According to r2SCAN+rVV10, tricarbonyl(trimethylenemethane)ruthenium adsorbed on a full inhibitor layer of butanethiol (bound by BuSH + OH* → C4H9S* + H2O; 3.8 per nm²), less one molecule per cell, on disordered RuO2 layer on Ru(0001), with 3.8 OH per nm² (a model of ruthenium's native oxide) (1.57 nm² cell) (remark: one patch of a glass that a learned potential made; the reference layer relaxed to a lower form) has a closest approach of the molecule's H to any inhibitor S atom of 2.74 Å, a height of the precursor Ru atom above the topmost heavy atom of the undisturbed layer of 1.8 Å and a q_Bader of the adsorbed molecule of -0.02 e.